Relaxed structures from a DFT study of the reaction O-H* + AlMe3 → O-AlMe2* + CH4 (first ligand exchange) on AlN(10-10), with one OH on each top Al and one H on each top N

They can include metastable forms, forms that only their symmetry keeps from distorting, and reference structures, such as a clean host or a free molecule. Many lattices were held, and may come from another functional. Learned potentials proposed many of the starting structures, and made any amorphous part.

A slab (49 Al, 3 C, 33 H, 48 N and 12 O atoms), relaxed in r2SCAN+rVV10 with the first 66 atoms held:
145
Lattice="10.556 0 0 -4.6852 8.7729 0 0 0 30" pbc="T T F"
H 3.759 1.331 6
H 6.495 2.793 6.001
H -1.322 4.256 6
H 1.415 5.717 6.001
H 4.154 7.18 6
H -3.665 8.642 6.001
O 1.744 0.235 6.521
O 4.482 1.697 6.521
O 7.219 3.159 6.521
O -0.599 4.622 6.521
O 2.139 6.083 6.521
O 4.877 7.546 6.521
H 8.129 1.276 7.295
H 0.311 2.738 7.295
H 3.049 4.2 7.295
H 5.787 5.662 7.295
H -2.032 7.125 7.295
H 0.706 8.587 7.295
Al 1.382 0.71 8.15
N 8.305 0.917 8.241
Al 4.12 2.172 8.15
N 0.487 2.38 8.241
Al 6.857 3.634 8.15
N 3.225 3.842 8.241
Al -0.961 5.096 8.15
N 5.963 5.304 8.241
Al 1.777 6.558 8.15
N -1.856 6.766 8.241
Al 4.515 8.021 8.15
N 0.882 8.228 8.241
Al 6.636 0.75 9.088
N 3.014 0.944 9.072
Al -1.182 2.212 9.088
N 5.751 2.406 9.072
Al 1.556 3.675 9.088
N 8.489 3.868 9.072
Al 4.293 5.137 9.088
N 0.671 5.33 9.072
Al -3.525 6.599 9.088
N 3.409 6.792 9.072
Al -0.787 8.061 9.088
N -4.409 8.254 9.072
Al 0 -0.001 10.861
N 6.924 0.212 10.868
Al 2.738 1.462 10.861
N -0.894 1.675 10.868
Al 5.475 2.924 10.861
N 1.844 3.137 10.868
Al -2.343 4.386 10.861
N 4.582 4.599 10.868
Al 0.395 5.848 10.861
N -3.237 6.061 10.868
Al 3.133 7.31 10.861
N -0.499 7.523 10.868
Al 5.278 0.001 11.768
N 1.645 0.212 11.762
Al 8.015 1.463 11.768
N 4.383 1.675 11.762
Al 0.197 2.925 11.768
N 7.121 3.137 11.762
Al 2.935 4.387 11.768
N -0.697 4.599 11.762
Al 5.673 5.849 11.768
N 2.041 6.061 11.762
Al -2.145 7.311 11.768
N 4.778 7.523 11.762
Al 1.763 6.58 13.549
Al 4.502 8.043 13.55
Al 1.37 0.733 13.553
N 8.293 0.944 13.554
Al 4.104 2.193 13.553
N 0.477 2.407 13.558
Al 6.843 3.656 13.55
N 3.209 3.866 13.557
Al -0.974 5.119 13.551
N 5.949 5.329 13.552
N -1.866 6.795 13.559
N 0.867 8.253 13.555
Al 6.645 0.732 14.448
N 5.751 2.404 14.45
N -2.066 3.866 14.445
Al 7.038 6.582 14.449
N 3.41 6.791 14.445
N -4.409 8.257 14.45
N 3.014 0.945 14.463
Al -1.17 2.194 14.452
Al 1.566 3.654 14.465
Al 4.304 5.116 14.452
N 0.673 5.331 14.452
Al -0.774 8.044 14.462
Al 10.544 0.016 16.232
N 6.921 0.216 16.23
Al 2.723 1.481 16.247
N -0.891 1.673 16.237
Al 5.466 2.942 16.231
Al -2.355 4.415 16.222
N 4.58 4.593 16.232
Al 0.383 5.868 16.231
N 7.313 6.065 16.226
Al 3.123 7.333 16.221
N 1.839 3.137 16.262
N -0.492 7.531 16.258
N 1.652 0.187 17.093
Al 8.029 1.452 17.137
N 4.398 1.649 17.095
N 7.14 3.116 17.07
N -0.687 4.58 17.065
N 2.055 6.04 17.07
N 4.79 7.491 17.069
Al 0.19 2.912 17.174
Al 2.955 4.373 17.163
Al 5.688 5.822 17.16
Al -2.142 7.286 17.159
Al 0.608 8.758 17.162
H 4.223 2.001 18.046
H 6.955 3.483 18.014
H -0.892 4.963 18.001
H 1.889 6.357 18.032
H 4.599 7.825 18.022
H 1.473 0.517 18.051
O 8.117 0.797 18.745
O -1.726 6.729 18.725
O 0.299 2.324 18.799
O 3.394 3.944 18.784
O 6.055 5.329 18.776
O 1.076 8.352 18.824
H 6.645 0.008 19.011
H 5.318 4.958 19.279
H 8.687 1.157 19.431
H 0.751 5.318 19.432
H -2.378 6.545 19.406
H 2.78 3.953 19.522
H 0.45 2.9 19.554
H 3.166 0.413 20.186
C 0.649 5.695 20.46
Al 0.581 7.706 20.573
H -0.263 5.233 20.86
H 1.495 5.301 21.041
C -1.105 8.636 21.044
H 3.124 7.977 21.194
H -1.904 7.969 21.391
H 6.947 0.712 21.516
C 2.169 8.391 21.548
H 3.736 0.601 21.84
H 2.105 8.128 22.612

A slab (49 Al, 3 C, 33 H, 48 N and 12 O atoms), relaxed in r2SCAN+rVV10 with the first 66 atoms held:
145
Lattice="10.556 0 0 -4.6852 8.7729 0 0 0 30" pbc="T T F"
H 3.759 1.331 6
H 6.495 2.793 6.001
H -1.322 4.256 6
H 1.415 5.717 6.001
H 4.154 7.18 6
H -3.665 8.642 6.001
O 1.744 0.235 6.521
O 4.482 1.697 6.521
O 7.219 3.159 6.521
O -0.599 4.622 6.521
O 2.139 6.083 6.521
O 4.877 7.546 6.521
H 8.129 1.276 7.295
H 0.311 2.738 7.295
H 3.049 4.2 7.295
H 5.787 5.662 7.295
H -2.032 7.125 7.295
H 0.706 8.587 7.295
Al 1.382 0.71 8.15
N 8.305 0.917 8.241
Al 4.12 2.172 8.15
N 0.487 2.38 8.241
Al 6.857 3.634 8.15
N 3.225 3.842 8.241
Al -0.961 5.096 8.15
N 5.963 5.304 8.241
Al 1.777 6.558 8.15
N -1.856 6.766 8.241
Al 4.515 8.021 8.15
N 0.882 8.228 8.241
Al 6.636 0.75 9.088
N 3.014 0.944 9.072
Al -1.182 2.212 9.088
N 5.751 2.406 9.072
Al 1.556 3.675 9.088
N 8.489 3.868 9.072
Al 4.293 5.137 9.088
N 0.671 5.33 9.072
Al -3.525 6.599 9.088
N 3.409 6.792 9.072
Al -0.787 8.061 9.088
N -4.409 8.254 9.072
Al 0 -0.001 10.861
N 6.924 0.212 10.868
Al 2.738 1.462 10.861
N -0.894 1.675 10.868
Al 5.475 2.924 10.861
N 1.844 3.137 10.868
Al -2.343 4.386 10.861
N 4.582 4.599 10.868
Al 0.395 5.848 10.861
N -3.237 6.061 10.868
Al 3.133 7.31 10.861
N -0.499 7.523 10.868
Al 5.278 0.001 11.768
N 1.645 0.212 11.762
Al 8.015 1.463 11.768
N 4.383 1.675 11.762
Al 0.197 2.925 11.768
N 7.121 3.137 11.762
Al 2.935 4.387 11.768
N -0.697 4.599 11.762
Al 5.673 5.849 11.768
N 2.041 6.061 11.762
Al -2.145 7.311 11.768
N 4.778 7.523 11.762
Al 1.368 0.734 13.55
Al -0.973 5.119 13.55
N -1.87 6.791 13.55
N 8.288 0.943 13.559
Al 4.108 2.196 13.55
N 0.474 2.407 13.556
Al 6.843 3.655 13.552
N 3.215 3.871 13.558
N 5.948 5.329 13.557
Al 1.764 6.58 13.552
Al 4.499 8.043 13.552
N 0.873 8.255 13.555
N 3.014 0.946 14.445
N 0.673 5.327 14.448
Al -3.515 6.58 14.447
Al -0.777 8.044 14.44
N -4.408 8.254 14.449
Al 6.643 0.729 14.469
Al 9.383 2.194 14.453
N 5.753 2.407 14.455
Al 1.569 3.656 14.456
N -2.066 3.87 14.45
Al 4.304 5.12 14.462
N 3.409 6.794 14.456
Al 10.54 0.025 16.225
Al 2.734 1.489 16.226
N 9.658 1.677 16.236
Al 5.462 2.943 16.236
N 1.851 3.143 16.243
Al -2.352 4.404 16.228
Al 0.387 5.869 16.226
N -3.233 6.063 16.237
Al 3.115 7.331 16.239
N -0.51 7.516 16.211
N 6.913 0.211 16.263
N 4.589 4.606 16.253
N 1.659 0.192 17.067
N 4.397 1.649 17.075
N 7.134 3.114 17.079
N -0.682 4.57 17.076
N 2.049 6.036 17.081
Al -2.133 7.309 17.106
N 4.791 7.502 17.078
Al 8.028 1.443 17.167
Al 0.218 2.898 17.158
Al 2.952 4.372 17.178
Al 5.691 5.84 17.16
Al 0.583 8.735 17.193
H 1.485 0.555 18.015
H 4.213 1.993 18.027
H 6.967 3.469 18.029
H -0.823 4.876 18.045
H 1.842 6.394 18.025
H 4.62 7.866 18.024
O 8.459 1.003 18.785
O 0.602 2.41 18.772
O 3.385 3.929 18.795
O 6.164 5.439 18.791
O -1.867 6.828 18.8
O 0.661 8.135 18.78
H -2.64 6.376 19.193
H -0.119 2.069 19.315
H 7.804 0.747 19.442
H 2.695 3.632 19.4
H 5.479 5.101 19.38
H 0.622 5.024 19.901
Al -0.43 7.425 19.951
H 2.862 0.743 20.524
C 0.274 5.729 20.67
H 2.05 8.677 20.969
C -1.315 8.738 21.113
H -0.467 5.179 21.266
H 1.133 5.894 21.333
H 7.308 1.417 21.726
H 3.684 8.76 21.69
C 7.337 0.328 21.776
H 4.072 0.489 21.771
H -2.079 8.297 21.765
H 6.923 0.002 22.729

A slab (49 Al, 3 C, 33 H, 48 N and 12 O atoms), relaxed in r2SCAN+rVV10 with the first 66 atoms held:
145
Lattice="10.556 0 0 -4.6852 8.7729 0 0 0 30" pbc="T T F"
H 3.759 1.331 6
H 6.495 2.793 6.001
H -1.322 4.256 6
H 1.415 5.717 6.001
H 4.154 7.18 6
H -3.665 8.642 6.001
O 1.744 0.235 6.521
O 4.482 1.697 6.521
O 7.219 3.159 6.521
O -0.599 4.622 6.521
O 2.139 6.083 6.521
O 4.877 7.546 6.521
H 8.129 1.276 7.295
H 0.311 2.738 7.295
H 3.049 4.2 7.295
H 5.787 5.662 7.295
H -2.032 7.125 7.295
H 0.706 8.587 7.295
Al 1.382 0.71 8.15
N 8.305 0.917 8.241
Al 4.12 2.172 8.15
N 0.487 2.38 8.241
Al 6.857 3.634 8.15
N 3.225 3.842 8.241
Al -0.961 5.096 8.15
N 5.963 5.304 8.241
Al 1.777 6.558 8.15
N -1.856 6.766 8.241
Al 4.515 8.021 8.15
N 0.882 8.228 8.241
Al 6.636 0.75 9.088
N 3.014 0.944 9.072
Al -1.182 2.212 9.088
N 5.751 2.406 9.072
Al 1.556 3.675 9.088
N 8.489 3.868 9.072
Al 4.293 5.137 9.088
N 0.671 5.33 9.072
Al -3.525 6.599 9.088
N 3.409 6.792 9.072
Al -0.787 8.061 9.088
N -4.409 8.254 9.072
Al 0 -0.001 10.861
N 6.924 0.212 10.868
Al 2.738 1.462 10.861
N -0.894 1.675 10.868
Al 5.475 2.924 10.861
N 1.844 3.137 10.868
Al -2.343 4.386 10.861
N 4.582 4.599 10.868
Al 0.395 5.848 10.861
N -3.237 6.061 10.868
Al 3.133 7.31 10.861
N -0.499 7.523 10.868
Al 5.278 0.001 11.768
N 1.645 0.212 11.762
Al 8.015 1.463 11.768
N 4.383 1.675 11.762
Al 0.197 2.925 11.768
N 7.121 3.137 11.762
Al 2.935 4.387 11.768
N -0.697 4.599 11.762
Al 5.673 5.849 11.768
N 2.041 6.061 11.762
Al -2.145 7.311 11.768
N 4.778 7.523 11.762
Al 4.106 2.194 13.549
N 3.212 3.866 13.55
Al 1.763 6.58 13.549
Al 1.366 0.73 13.552
N 8.297 0.945 13.555
N 0.471 2.403 13.554
Al 6.845 3.657 13.553
Al -0.976 5.118 13.552
N 5.955 5.332 13.561
N -1.872 6.79 13.56
Al 4.504 8.042 13.552
N 0.872 8.254 13.553
Al 6.651 0.732 14.45
N 3.015 0.941 14.445
N 5.754 2.403 14.445
Al 1.566 3.654 14.449
Al 4.301 5.118 14.446
N 0.671 5.328 14.448
N 3.409 6.792 14.445
Al -0.775 8.042 14.445
Al -1.172 2.195 14.461
N -2.067 3.873 14.461
Al -3.512 6.577 14.475
N -4.407 8.25 14.458
Al 10.541 0.022 16.237
N 6.931 0.212 16.234
Al 2.725 1.484 16.224
N 9.659 1.676 16.246
Al 5.465 2.948 16.222
N 1.841 3.134 16.226
Al -2.351 4.4 16.248
N 4.576 4.595 16.22
Al 0.389 5.862 16.228
Al 3.125 7.328 16.226
N -0.493 7.523 16.226
N -3.233 6.063 16.291
N 1.66 0.187 17.077
N 4.4 1.648 17.065
N 7.13 3.109 17.076
N -0.677 4.572 17.089
N 2.06 6.03 17.069
N 4.79 7.5 17.078
Al 0.612 8.762 17.128
Al 8.025 1.44 17.173
Al 0.216 2.894 17.165
Al 2.945 4.353 17.154
Al 5.651 5.818 17.172
Al -2.119 7.312 17.154
H 1.46 0.553 18.02
H 4.192 2 18.01
H 6.927 3.445 18.027
H 1.873 6.361 18.023
H 4.579 7.849 18.024
H -0.846 4.861 18.06
O 0.729 8.129 18.746
O 8.17 0.833 18.784
O 0.444 2.302 18.771
O 3.112 3.752 18.77
O 5.695 5.15 18.761
O -1.623 6.968 18.822
H -0.725 7.384 18.986
H 1.138 2.704 19.309
H 3.844 4.143 19.266
H 8.778 1.257 19.401
H 1.3 8.519 19.417
H 6.05 5.616 19.529
H 6.16 7.784 19.832
H 7.733 3.955 19.899
H -1.107 4.09 20.292
C -2.106 4.468 20.55
Al -2.193 6.453 20.569
C 6.564 7.321 20.745
H 5.749 6.725 21.178
H -3.852 8.158 21.442
H 0.211 6.909 21.48
H -0.738 8.398 21.502
H 8.25 4.085 21.56
C -0.793 7.312 21.663
H -0.984 7.175 22.734

A slab (49 Al, 3 C, 33 H, 48 N and 12 O atoms), relaxed in r2SCAN+rVV10 with the first 66 atoms held:
145
Lattice="10.556 0 0 -4.6852 8.7729 0 0 0 30" pbc="T T F"
H 3.759 1.331 6
H 6.495 2.793 6.001
H -1.322 4.256 6
H 1.415 5.717 6.001
H 4.154 7.18 6
H -3.665 8.642 6.001
O 1.744 0.235 6.521
O 4.482 1.697 6.521
O 7.219 3.159 6.521
O -0.599 4.622 6.521
O 2.139 6.083 6.521
O 4.877 7.546 6.521
H 8.129 1.276 7.295
H 0.311 2.738 7.295
H 3.049 4.2 7.295
H 5.787 5.662 7.295
H -2.032 7.125 7.295
H 0.706 8.587 7.295
Al 1.382 0.71 8.15
N 8.305 0.917 8.241
Al 4.12 2.172 8.15
N 0.487 2.38 8.241
Al 6.857 3.634 8.15
N 3.225 3.842 8.241
Al -0.961 5.096 8.15
N 5.963 5.304 8.241
Al 1.777 6.558 8.15
N -1.856 6.766 8.241
Al 4.515 8.021 8.15
N 0.882 8.228 8.241
Al 6.636 0.75 9.088
N 3.014 0.944 9.072
Al -1.182 2.212 9.088
N 5.751 2.406 9.072
Al 1.556 3.675 9.088
N 8.489 3.868 9.072
Al 4.293 5.137 9.088
N 0.671 5.33 9.072
Al -3.525 6.599 9.088
N 3.409 6.792 9.072
Al -0.787 8.061 9.088
N -4.409 8.254 9.072
Al 0 -0.001 10.861
N 6.924 0.212 10.868
Al 2.738 1.462 10.861
N -0.894 1.675 10.868
Al 5.475 2.924 10.861
N 1.844 3.137 10.868
Al -2.343 4.386 10.861
N 4.582 4.599 10.868
Al 0.395 5.848 10.861
N -3.237 6.061 10.868
Al 3.133 7.31 10.861
N -0.499 7.523 10.868
Al 5.278 0.001 11.768
N 1.645 0.212 11.762
Al 8.015 1.463 11.768
N 4.383 1.675 11.762
Al 0.197 2.925 11.768
N 7.121 3.137 11.762
Al 2.935 4.387 11.768
N -0.697 4.599 11.762
Al 5.673 5.849 11.768
N 2.041 6.061 11.762
Al -2.145 7.311 11.768
N 4.778 7.523 11.762
Al 4.106 2.194 13.549
N 3.211 3.867 13.55
Al 1.764 6.581 13.549
Al 1.366 0.73 13.552
N 8.296 0.945 13.556
N 0.471 2.404 13.555
Al 6.844 3.656 13.553
Al -0.977 5.118 13.551
N 5.954 5.332 13.561
N -1.873 6.79 13.561
Al 4.504 8.043 13.552
N 0.872 8.255 13.553
N 3.014 0.943 14.447
N 5.754 2.403 14.446
Al 1.565 3.654 14.448
Al 4.3 5.118 14.447
N 0.671 5.329 14.445
N 3.409 6.793 14.446
Al -0.775 8.044 14.444
Al 6.65 0.732 14.452
Al -1.173 2.195 14.461
N -2.068 3.873 14.459
Al 7.042 6.577 14.474
N -4.407 8.251 14.458
Al 10.54 0.022 16.238
N 6.93 0.212 16.236
Al 2.726 1.487 16.225
N 9.658 1.676 16.246
Al 5.465 2.949 16.225
N 1.838 3.136 16.226
Al 8.202 4.401 16.245
N 4.573 4.596 16.22
Al 0.39 5.867 16.222
Al 3.127 7.328 16.229
N -0.494 7.525 16.226
N -3.234 6.064 16.29
N 1.658 0.193 17.075
N 4.4 1.649 17.069
N 7.134 3.107 17.076
N -0.68 4.581 17.081
N 2.058 6.032 17.067
Al -2.122 7.318 17.148
N 4.793 7.495 17.081
Al 0.611 8.762 17.133
Al 8.026 1.439 17.175
Al 0.212 2.901 17.162
Al 2.942 4.355 17.154
Al 5.654 5.814 17.175
H 1.459 0.537 18.026
H 4.191 2 18.014
H 6.914 3.444 18.024
H -0.84 4.879 18.05
H 1.868 6.364 18.02
H 4.589 7.85 18.027
O 5.697 5.096 18.743
O 0.727 8.118 18.748
O 8.17 0.826 18.782
O 0.408 2.347 18.783
O 3.098 3.758 18.771
O -1.649 6.979 18.824
H -0.741 7.366 18.995
H 1.108 2.741 19.318
H 3.835 4.138 19.269
H 8.833 1.185 19.384
H 1.302 8.507 19.416
H 6.201 5.398 19.506
H 8.17 4.233 19.902
H 5.561 7.404 19.963
H 0.668 0.09 20.134
C -4.139 7.833 20.497
Al -2.43 6.814 20.562
C -2.58 4.834 20.803
H 7.032 4.462 21.222
H -0.854 8.711 21.398
H -1.807 4.535 21.524
H 6.079 7.937 21.539
H -0.062 7.145 21.577
C -1.029 7.659 21.659
H -1.289 7.649 22.724

A slab (49 Al, 3 C, 33 H, 48 N and 12 O atoms), relaxed in r2SCAN+rVV10 with the first 66 atoms held:
145
Lattice="10.556 0 0 -4.6852 8.7729 0 0 0 30" pbc="T T F"
H 3.759 1.331 6
H 6.495 2.793 6.001
H -1.322 4.256 6
H 1.415 5.717 6.001
H 4.154 7.18 6
H -3.665 8.642 6.001
O 1.744 0.235 6.521
O 4.482 1.697 6.521
O 7.219 3.159 6.521
O -0.599 4.622 6.521
O 2.139 6.083 6.521
O 4.877 7.546 6.521
H 8.129 1.276 7.295
H 0.311 2.738 7.295
H 3.049 4.2 7.295
H 5.787 5.662 7.295
H -2.032 7.125 7.295
H 0.706 8.587 7.295
Al 1.382 0.71 8.15
N 8.305 0.917 8.241
Al 4.12 2.172 8.15
N 0.487 2.38 8.241
Al 6.857 3.634 8.15
N 3.225 3.842 8.241
Al -0.961 5.096 8.15
N 5.963 5.304 8.241
Al 1.777 6.558 8.15
N -1.856 6.766 8.241
Al 4.515 8.021 8.15
N 0.882 8.228 8.241
Al 6.636 0.75 9.088
N 3.014 0.944 9.072
Al -1.182 2.212 9.088
N 5.751 2.406 9.072
Al 1.556 3.675 9.088
N 8.489 3.868 9.072
Al 4.293 5.137 9.088
N 0.671 5.33 9.072
Al -3.525 6.599 9.088
N 3.409 6.792 9.072
Al -0.787 8.061 9.088
N -4.409 8.254 9.072
Al 0 -0.001 10.861
N 6.924 0.212 10.868
Al 2.738 1.462 10.861
N -0.894 1.675 10.868
Al 5.475 2.924 10.861
N 1.844 3.137 10.868
Al -2.343 4.386 10.861
N 4.582 4.599 10.868
Al 0.395 5.848 10.861
N -3.237 6.061 10.868
Al 3.133 7.31 10.861
N -0.499 7.523 10.868
Al 5.278 0.001 11.768
N 1.645 0.212 11.762
Al 8.015 1.463 11.768
N 4.383 1.675 11.762
Al 0.197 2.925 11.768
N 7.121 3.137 11.762
Al 2.935 4.387 11.768
N -0.697 4.599 11.762
Al 5.673 5.849 11.768
N 2.041 6.061 11.762
Al -2.145 7.311 11.768
N 4.778 7.523 11.762
Al 1.763 6.579 13.549
Al 4.502 8.044 13.549
Al 1.371 0.733 13.554
N 8.293 0.943 13.554
Al 4.104 2.193 13.553
N 0.478 2.407 13.557
Al 6.843 3.655 13.55
N 3.209 3.866 13.557
Al -0.974 5.119 13.55
N 5.95 5.329 13.552
N -1.865 6.796 13.559
N 0.867 8.253 13.556
Al 6.645 0.732 14.448
N -2.066 3.866 14.444
Al 7.039 6.582 14.448
N 3.411 6.791 14.444
N -4.408 8.256 14.449
N 3.015 0.945 14.465
Al -1.17 2.194 14.451
N 5.751 2.404 14.451
Al 1.567 3.654 14.465
Al 4.305 5.116 14.451
N 0.673 5.331 14.451
Al -0.774 8.044 14.464
Al 10.545 0.016 16.231
N 6.92 0.216 16.232
Al 2.725 1.481 16.25
N -0.892 1.672 16.235
Al 5.466 2.941 16.232
Al -2.354 4.415 16.22
N 4.581 4.592 16.23
Al 0.383 5.867 16.229
N 7.313 6.065 16.226
Al 3.124 7.334 16.218
N 1.841 3.137 16.262
N -0.492 7.53 16.261
N 1.652 0.187 17.091
Al 8.028 1.452 17.137
N 4.399 1.647 17.103
N 7.141 3.117 17.068
N -0.686 4.577 17.064
N 2.057 6.041 17.063
N 4.791 7.491 17.068
Al 0.19 2.908 17.173
Al 2.956 4.376 17.161
Al 5.688 5.82 17.159
Al -2.143 7.285 17.16
Al 0.609 8.754 17.169
H 1.468 0.521 18.047
H 6.957 3.485 18.013
H -0.887 4.956 18.002
H 1.893 6.36 18.025
H 4.6 7.823 18.022
H 4.223 2.001 18.054
O 8.108 0.803 18.747
O -1.736 6.739 18.733
O 0.29 2.305 18.792
O 3.389 3.957 18.786
O 6.054 5.327 18.776
O 1.079 8.331 18.829
H 1.959 8.769 19.016
H 5.315 4.955 19.275
H 0.836 5.214 19.348
H 8.691 1.154 19.427
H -2.4 6.527 19.396
H 0.489 2.872 19.543
H 2.784 4.056 19.526
H 3.179 0.217 20.356
C 0.655 5.573 20.37
Al 0.662 7.582 20.564
H -0.307 5.143 20.674
H 1.429 5.133 21.015
H 3.249 7.728 21.035
C -0.971 8.506 21.185
H 7.15 0.453 21.545
C 2.332 8.137 21.485
H -1.698 7.843 21.67
H 3.948 0.52 21.911
H 2.325 7.779 22.523

A slab (49 Al, 3 C, 33 H, 48 N and 12 O atoms), relaxed in r2SCAN+rVV10 with the first 66 atoms held:
145
Lattice="10.556 0 0 -4.6852 8.7729 0 0 0 30" pbc="T T F"
H 3.759 1.331 6
H 6.495 2.793 6.001
H -1.322 4.256 6
H 1.415 5.717 6.001
H 4.154 7.18 6
H -3.665 8.642 6.001
O 1.744 0.235 6.521
O 4.482 1.697 6.521
O 7.219 3.159 6.521
O -0.599 4.622 6.521
O 2.139 6.083 6.521
O 4.877 7.546 6.521
H 8.129 1.276 7.295
H 0.311 2.738 7.295
H 3.048 4.2 7.295
H 5.787 5.662 7.295
H -2.032 7.125 7.295
H 0.706 8.587 7.295
Al 1.382 0.71 8.15
N 8.305 0.917 8.241
Al 4.12 2.172 8.15
N 0.487 2.38 8.241
Al 6.857 3.634 8.15
N 3.225 3.842 8.241
Al -0.961 5.096 8.15
N 5.963 5.304 8.241
Al 1.777 6.558 8.15
N -1.856 6.766 8.241
Al 4.515 8.02 8.15
N 0.882 8.228 8.241
Al 6.636 0.75 9.088
N 3.014 0.944 9.072
Al -1.182 2.212 9.088
N 5.751 2.406 9.072
Al 1.556 3.675 9.088
N 8.489 3.868 9.072
Al 4.293 5.137 9.088
N 0.671 5.33 9.072
Al -3.525 6.599 9.088
N 3.409 6.792 9.072
Al -0.787 8.061 9.088
N -4.409 8.254 9.072
N 6.924 0.212 10.868
Al 2.738 1.462 10.861
N -0.894 1.675 10.868
Al 5.475 2.924 10.861
N 1.844 3.137 10.868
Al -2.343 4.386 10.861
N 4.582 4.599 10.868
Al 0.395 5.848 10.861
N -3.237 6.061 10.868
Al 3.133 7.31 10.861
N -0.499 7.523 10.868
Al -4.685 8.772 10.861
Al 5.278 0 11.768
N 1.645 0.212 11.762
Al 8.015 1.463 11.768
N 4.383 1.674 11.762
Al 0.197 2.925 11.768
N 7.121 3.137 11.762
Al 2.935 4.387 11.768
N -0.697 4.599 11.762
Al 5.673 5.849 11.768
N 2.041 6.061 11.762
Al -2.145 7.311 11.768
N 4.778 7.523 11.762
Al 4.106 2.194 13.549
N 3.211 3.867 13.55
Al 1.763 6.58 13.549
Al 1.366 0.73 13.552
N 8.296 0.946 13.556
N 0.471 2.404 13.555
Al 6.845 3.657 13.553
Al -0.976 5.118 13.552
N 5.954 5.333 13.561
N -1.873 6.79 13.56
Al 4.503 8.043 13.552
N 0.871 8.255 13.553
Al 6.65 0.733 14.45
N 3.014 0.942 14.446
N 5.753 2.404 14.445
Al 1.565 3.655 14.448
Al 4.3 5.119 14.446
N 0.671 5.329 14.448
N 3.409 6.793 14.446
Al -0.776 8.043 14.445
Al -1.173 2.196 14.461
N -2.068 3.874 14.46
Al -3.513 6.578 14.474
N -4.407 8.251 14.459
Al 10.541 0.024 16.238
N 6.929 0.214 16.234
Al 2.724 1.485 16.224
N 9.657 1.678 16.247
Al 5.464 2.95 16.223
N 1.84 3.136 16.226
Al 8.204 4.402 16.247
N 4.574 4.597 16.22
Al 0.388 5.864 16.228
Al 3.124 7.33 16.226
N -0.494 7.524 16.226
N -3.235 6.064 16.29
N 1.659 0.188 17.079
N 4.399 1.651 17.065
N 7.129 3.112 17.076
N -0.678 4.574 17.087
N 2.058 6.032 17.069
N 4.788 7.503 17.079
Al 0.61 8.764 17.128
Al 8.021 1.443 17.173
Al 0.216 2.897 17.164
Al 2.943 4.356 17.154
Al 5.649 5.821 17.171
Al -2.12 7.312 17.154
H 1.459 0.557 18.021
H 4.192 2.002 18.011
H 6.929 3.448 18.028
H 1.87 6.362 18.024
H 4.579 7.85 18.025
H -0.848 4.863 18.058
O 0.722 8.133 18.747
O 8.153 0.837 18.786
O 0.453 2.309 18.77
O 3.111 3.758 18.772
O 5.687 5.161 18.763
O -1.624 6.959 18.82
H -0.728 7.381 18.987
H 1.15 2.715 19.3
H 3.844 4.152 19.264
H 8.738 1.275 19.414
H 1.304 8.516 19.412
H 6.045 5.624 19.531
H 7.654 3.9 19.918
H 6.194 7.776 19.909
H -1.152 4 20.153
C -2.116 4.401 20.497
Al -2.169 6.387 20.556
C 6.602 7.265 20.795
H 5.786 6.66 21.212
H 0.256 6.724 21.446
H 8.33 4.023 21.523
H -3.796 8.067 21.529
H -0.624 8.253 21.523
C -0.727 7.168 21.653
H -0.913 7.008 22.722
